r2SCAN + SOC predicts that Rb2BeSiSe4 (space group Fddd, No. 70) has a spin splitting of the valence band of 0.00 meV, a spin-splitting coefficient αVB of 0.00 eV Å, a conduction band spin-splitting energy of 0.00 meV and a spin-splitting coefficient α for conduction electrons of 0.00 eV Å.